First-principles data

CdBeSe2 (I-42d) / r2SCAN, at 0 K, by one route / spontaneous polarization 0 μC/cm²